Q: What does PBEsol+SOC give for CrTe2 (Pnnm) (remark: not the ground state)?
A: The density of states within about 0.2 eV of the Fermi level is 0.543 states/eV per atom, the largest spin moment on one atom is 2.323 μB and the largest orbital moment on one atom, in size is 0.005 μB.

Task: estimate the rev-vdW-DF2 result for Se6Ti2Zr (C2/m).
Answer: density of states within about 0.2 eV of the Fermi level 0.243 states/eV per atom

Task: estimate the DFT-LDA result for GeMo3 (P6_3/mmc).
Answer: density of states within about 0.2 eV of the Fermi level 0.663 states/eV per atom

Q: What does TM give for B6LuMn2 (Immm)?
A: The density of states within about 0.2 eV of the Fermi level is 0.406 states/eV per atom, the spin polarisation near the Fermi level is -17.81 % and the largest spin moment on one atom is 1.065 μB.

Task: estimate the MS1 result for Au3Nb5 (P4/mmm).
Answer: density of states within about 0.2 eV of the Fermi level 0.689 states/eV per atom

Q: What does vdW-DF-cx give for AlRu2Ti3 (P4/mmm) (in the unit cell of Ti3Cu2Al)?
A: The density of states within about 0.2 eV of the Fermi level is 0.852 states/eV per atom.

Q: What does r2SCAN+SOC give for Al2NbPtTa4 (Pm) (remark: doubtful)?
A: The density of states within about 0.2 eV of the Fermi level is 0.560 states/eV per atom.

Task: estimate the WC result for SbTa (P2_13) (in the unit cell of ScSb).
Answer: density of states within about 0.2 eV of the Fermi level 0.912 states/eV per atom

Task: estimate the HSE06 hybrid DFT result for IrNb5 (C2/m).
Answer: density of states within about 0.2 eV of the Fermi level 0.444 states/eV per atom

Task: estimate the DFT (PBEsol) result for BiN2U2 (I4/mmm) (biaxially strained by +2.4% in the (001) plane).
Answer: density of states within about 0.2 eV of the Fermi level 1.808 states/eV per atom, spin polarisation near the Fermi level 97.68 %, largest spin moment on one atom 1.215 μB, energy relative to the unstrained cell 14.99 meV/atom and mean in-plane stress, positive in tension 5.161 GPa

Task: estimate the HSE12s result for Cu2Ga4VZr (P4mm) (-1.5% uniaxial strain parallel to [100]).
Answer: density of states within about 0.2 eV of the Fermi level 0.412 states/eV per atom

Q: What does r2SCAN meta-GGA give for IrNiPd4 (Amm2) (biaxially strained by -0.75% in the (001) plane) (remark: doubtful: the run may have ended in a false, metastable or unconverged electronic or spin state)?
A: The density of states within about 0.2 eV of the Fermi level is 1.348 states/eV per atom, the spin polarisation near the Fermi level is -47.39 % and the largest spin moment on one atom is 1.080 μB.

Q: What does r2SCAN meta-GGA give for Cs2GaInI6 (P4/mmm) (on the lattice of Cs2LuInI6)?
A: The density of states within about 0.2 eV of the Fermi level is 0.238 states/eV per atom.

Q: What does OFR2 give for Pd5SnTe2 (I4/mmm) (biaxially strained by +1% in the (001) plane)?
A: The density of states within about 0.2 eV of the Fermi level is 0.421 states/eV per atom.

Q: What does SOGGA give for FeSiO3 (Pmma)?
A: The density of states within about 0.2 eV of the Fermi level is 0.432 states/eV per atom, the spin polarisation near the Fermi level is -96.34 % and the largest spin moment on one atom is 3.578 μB.

Q: What does DFT-LDA give for EuGe2-type BaSi2 (biaxially strained by +1.5% in the (11-20) plane)?
A: The density of states within about 0.2 eV of the Fermi level is 0.318 states/eV per atom and the mean Fermi velocity is 5.566 10⁵ m/s.

Q: What does r2SCAN+rVV10 give for CoIrScSn (F-43m)?
A: The density of states within about 0.2 eV of the Fermi level is 0.305 states/eV per atom, the mean Fermi velocity is 5.576 10⁵ m/s, the spin polarisation near the Fermi level is 67.79 % and the largest spin moment on one atom is 1.385 μB.

Q: What does MS-PBEl give for LaMn2GeSi (I4mm) (+0.5% biaxial strain in the (001) plane)?
A: The density of states within about 0.2 eV of the Fermi level is 0.615 states/eV per atom, the spin polarisation near the Fermi level is -47.69 %, the largest spin moment on one atom is 2.378 μB, the energy relative to the unstrained cell is 0.410 meV/atom and the mean in-plane stress, positive in tension is 1.075 GPa.

Q: What does r2SCAN meta-GGA give for Hf5Tl2N3 (R-3m)?
A: The density of states within about 0.2 eV of the Fermi level is 0.348 states/eV per atom.

Q: What does DFT-LDA give for GeNi3RuSi (P-6m2)?
A: The density of states within about 0.2 eV of the Fermi level is 0.591 states/eV per atom.

Task: estimate the GAM result for Ge4TaZr5 (P4/m) (+2% biaxial strain in (001), no Poisson relaxation) (remark: doubtful: the k-mesh, or the interpolation on it, may be too coarse).
Answer: density of states within about 0.2 eV of the Fermi level 0.597 states/eV per atom

Q: What does HSE06 hybrid DFT give for Mo6PbSn (P4/mmm)?
A: The density of states within about 0.2 eV of the Fermi level is 0.690 states/eV per atom, the shear modulus (Hill average) is 74.63 GPa, the Young's modulus (Hill average) is 201.9 GPa, the elastic constant C11 is 400.9 GPa, the elastic constant C12 is 87.17 GPa and the elastic constant C13 is 197.9 GPa.

Q: What does HSE06 hybrid DFT give for AgDyLa2 (I4/mmm)?
A: The density of states within about 0.2 eV of the Fermi level is 0.915 states/eV per atom, the spin polarisation near the Fermi level is 3.98 % and the largest spin moment on one atom is 5.175 μB.

Q: What does PBEsol+SOC give for GePt2V (I4/mmm) (remark: not the ground state)?
A: The density of states within about 0.2 eV of the Fermi level is 0.737 states/eV per atom, the largest spin moment on one atom is 1.115 μB and the largest orbital moment on one atom, in size is 0.011 μB.